{"compound": "reduced-density amorphous InGaZnO4 (ρ = 5.53 g cm⁻³)", "system": "In atom (bonded to 5 O; to 6 O without the defect; 2.73 Å from the defect) at an O vacancy holding one H (charge +1; as H on metal; the missing O was bonded to 2 In and 1 Ga; nearest metals Ga at 2.0 Å, In at 2.1 Å, In at 2.7 Å, Ga at 3.0 Å and Zn at 3.3 Å)", "method": "r2SCAN meta-GGA", "remark": "such values missed their lab check, which had only other elements; a learned potential made the glass", "quadrupole coupling C_Q of ¹¹⁵In [MHz]": 233, "field-gradient asymmetry η": 0.53}